| crystal | symmetry | system | method | remark | result | experiment |
|---|---|---|---|---|---|---|
| ZrMnPt2 | Pmmm | -1% biaxial strain in the (001) plane | PBEsol | not the ground state | maximum first-shell bond length around zirconium 2.789 Å; (001) out-of-plane strain 0.932 % | - |
| ZrHf$_{2}$Se$_{3}$Te$_{3}$ | #156 | - | LDA | - | mean atomic volume 25.7 Å3/atom | - |
| Ni$_{2}$Ir$_{3}$Mo | #12 | - | MACE-MPA-0 (machine-learned potential) | - | mean atomic volume 13.6 Å3/atom | - |
| PtVS$_{4}$ | #8 | spins up-up-down | r2SCAN+D3(BJ) | - | calculated band gap E$_{g}$ 0.51 eV | - |
| Ta$_{2}$O$_{5}$ | #2 | on the lattice of V2O5 | G0W0+BSE | - | E$_{B}$ of the lowest-lying direct exciton 0.792 eV; lowest dipole-allowed exciton energy 4.801 eV; real part of the complex refractive index at 589 nm with excitonic effects 2.007 | unstrained Ta2O5 (phase not stated): refractive index 2.28 (at 400 nm) |
| OsCs$_{2}$Cl$_{2}$Br$_{4}$ | #139 | - | HSE06 | - | highest spin moment of any atom 1.646 μB | - |
| Pt$_{3}$PdLa$_{4}$Si$_{4}$ | #1 | C2 order | r2SCAN | - | lattice parameter along the a axis 6.046 Å; b 6.049 Å; lattice constant c 7.904 Å; crystallographic density D$_{x}$ 8.452 g/cm^3; mean NN distance 2.695 Å | - |
| In$_{3}$Te | #44 | - | HSE06 | - | density of electronic states g(E) within roughly 0.2 eV on either side of the Fermi level 0.247 states/eV per atom; ⟨v$_{F}$⟩ 10.61 10⁵ m/s | - |